First-principles data

| crystal | space group | case | method | result | experiment |
|---|---|---|---|---|---|
| Mg3O2(SeO3) | P-1, No. 2 | - | r2SCAN+rVV10 | formation energy -2.27 eV per atom | - |
| Tc5RuSb | Pbcm, No. 57 | NSP calculation | r²SCAN | volume 16.0 Å³ per atom | - |
| Sn2VO3(BO3) | P2_1/c, No. 14 | - | r2SCAN+rVV10 | volume 11.9 Å³ per atom | - |
| Zn3TeO6 | R3, No. 146 | - | r²SCAN | shear modulus 53 GPa; Young's modulus 143 GPa | - |
| SnVO2 | P1, No. 1 | - | r2SCAN+U+rVV10 | density 5.71 g/cm³; energy above competing phases 56 meV/atom; states at Fermi level 0.06 per eV per atom | - |
| Cu5GaO4 | P4/mmm, No. 123 | - | r²SCAN | net magnetic moment 0.00 μB per atom | - |
| In4B | Cmmm, No. 65 | - | r²SCAN | volume 22.6 Å³ per atom | - |
| Rb3Ba5Ni4Ir4O24 | P-6m2, No. 187 | - | r²SCAN | bulk modulus 103 GPa | - |
| Ti5VCrBi | Pmm2, No. 25 | - | GGA-PBEsol | volume 16.1 Å³ per atom | - |
| NiPd4Cu3 | Im-3m, No. 229 | - | r²SCAN | bulk modulus 173 GPa | - |
| CaCu5-type YCo5 | - | - | r²SCAN | largest atomic moment 1.86 μB; magnetisation 1.12 T; size of the spin polarisation at Fermi level 80 % | ordered moment = 1.72 μB (CaCu5 type, for Co, 3g site, neutron diffraction), saturation magnetisation = 1.06 T (hexagonal) |
| Rb3MnGa2O6(OH)4 | P2, No. 3 | - | r²SCAN | density 3.31 g/cm³; energy above competing phases 57 meV/atom; cohesive energy 4.03 eV/atom | - |